compound & symmetry & theory & result \\
\hline
MgZn4S5 & I-4m2 & PET-MAD-S 1.6 (machine-learned potential) & C44 42.37 GPa; VRH Poisson's ratio 0.313; longitudinal wave speed c_L in a polycrystal 5.542 km s⁻¹; v_t (polycrystal) 2.893 km s⁻¹; Debye temperature Θ_D from the average sound velocity 354.0 K \\
In2Al4AsSb5 & P3m1 & PET-OMat-S (machine-learned potential) & C44 21.40 GPa; VRH Poisson's ratio 0.276; Vickers hardness (empirical model) 3.579 GPa; longitudinal wave speed c_L in a polycrystal 4.105 km s⁻¹; v_t (polycrystal) 2.282 km s⁻¹; Debye temperature Θ_D from the average sound velocity 240.7 K \\